DFT results

| compound | symmetry | system | method | E_strain [meV per atom] | uniaxial stress σ (positive in tension) [GPa] |
|---|---|---|---|---|---|
| SrCuTeF | P4/nmm | +1.2% uniaxial strain along [100] | DFT-PBEsol | 0.759 | 1.014 |